| Formula | Functional | Remark | Surface migration energy by the hopping mechanism, easiest direction [eV] |
|---|---|---|---|
| a single In adatom on bare ZrN(100) | RPBE | the same calculation in r2SCAN+rVV10 missed its lab check on barriers; the program warned about an electronic state | 0.468 |